Calculated properties

crystal  symmetry  system  functional  remark  highest optical phonon frequency at Γ [cm^-1]
RuW<sub>2</sub>Ti<sub>2</sub>  I4/mmm, tetragonal  -  HSE  without LO-TO splitting  353
GaB<sub>2</sub>P<sub>3</sub>  P3m1, trigonal  -  GGA-PBEsol  without LO-TO splitting  752
Co<sub>2</sub>SrAs<sub>2</sub>  I4/mmm, tetragonal  -  HSE  doubtful: it relaxed to a cell whose proportions differ from the given one's by over 8%; without LO-TO splitting  258
CdBaOSe  P6<sub>3</sub>mc, hexagonal  ε<sub>biax</sub> = +1.5% in the (0001) plane  r²SCAN  without LO-TO splitting  507
Ga<sub>7</sub>As<sub>4</sub>Sb<sub>3</sub>  R3m, rhombohedral  -  r²SCAN  without LO-TO splitting  262
CaMoAsO6  P312  on the lattice of BaMoAsO6  GGA-PBEsol  without LO-TO splitting  679
LaTaGe  P4/nmm  -  GGA-PBEsol  without LO-TO splitting  220
Al<sub>4</sub>CuIr<sub>3</sub>  P4/mmm, tetragonal  -  GGA-PBEsol  without LO-TO splitting  436
V<sub>4</sub>SiTe<sub>8</sub>  F-43m, cubic  -  r²SCAN  doubtful; without LO-TO splitting  292
Sn<sub>2</sub>Ni<sub>5</sub>Au  I4/mmm, tetragonal  -  GGA-PBEsol  without LO-TO splitting  258
ZnYPO  R-3m, rhombohedral  sheared by +6.75% between the [1-100] and [11-20] axes  r²SCAN  without LO-TO splitting  469
Ga<sub>3</sub>In<sub>3</sub>SSe<sub>5</sub>  Cm, monoclinic  +1.5% biaxial strain in (001), no Poisson relaxation  rVV10  without LO-TO splitting  287
WTa<sub>2</sub>Si<sub>6</sub>  C222, orthorhombic  -  HSE  without LO-TO splitting  441
In<sub>4</sub>N<sub>2</sub>PBi  P3m1, trigonal  -  PET-OMat-S (machine-learned potential)  without LO-TO splitting  537
Rh<sub>4</sub>ZrMg<sub>3</sub>  R-3m, rhombohedral  -  GGA-PBEsol  without LO-TO splitting  315
Bi<sub>2</sub>PbS<sub>4</sub>  R-3m, rhombohedral  -  LDA  without LO-TO splitting  261
Ge<sub>2</sub>BiAsTe<sub>5</sub>  Cm, monoclinic  -  r²SCAN  without LO-TO splitting  192
ordered HgGaSe<sub>1.5</sub>Te<sub>0.5</sub>  R3m, rhombohedral  keeping the In<sub>2</sub>Ga<sub>2</sub>Se<sub>3</sub>Te lattice  rVV10  without LO-TO splitting  258
TiAl3-type InPd<sub>3</sub>  I4/mmm, tetragonal  -  GGA-PBEsol  without LO-TO splitting  207
NiCuAg<sub>8</sub>  Cmmm, orthorhombic  ε<sub>biax</sub> = +1.5% in the (001) plane  r²SCAN  without LO-TO splitting  197
AlPt<sub>4</sub>Ba  F-43m, cubic  -  PET-OMat-S (machine-learned potential)  without LO-TO splitting  193
Be2SSe  I-42d  at 4 GPa  r²SCAN  without LO-TO splitting  664
MoScN<sub>3</sub>  Cmcm, orthorhombic  keeping the YMoN<sub>3</sub> lattice  r²SCAN  without LO-TO splitting  875
Z-phase CrTaN  -  ε<sub>biax</sub> = -0.5% in the (100) plane  HSE  without LO-TO splitting  617
SnTi<sub>2</sub>  I4/mmm, tetragonal  sheared by +3.6% between the [001] and [100] axes  HSE  without LO-TO splitting  286
Ga<sub>2</sub>NbZr<sub>3</sub>N<sub>2</sub>  P3m1, trigonal  -  SevenNet-0 (machine-learned potential)  without LO-TO splitting  484
ZnMnO3  R-3  -  GGA-PBEsol  without LO-TO splitting  669
Cd<sub>4</sub>Cl<sub>3</sub>FAt<sub>4</sub>  I-42m, tetragonal  -  r2SCAN+D3(BJ)  without LO-TO splitting  304
Zn<sub>4</sub>Cd<sub>2</sub>MgO<sub>7</sub>  Cm, monoclinic  ε<sub>biax</sub> = +0.5% in the (001) plane  HSE  without LO-TO splitting  567
Zn<sub>2</sub>AgMg  I4/mmm, tetragonal  -  r²SCAN  without LO-TO splitting  252
vacancy-ordered double perovskite Rb2SeBr6  Fm-3m  -  GGA-PBEsol  without LO-TO splitting  224
PdAg2Br6  P-31m  -  WC  without LO-TO splitting  208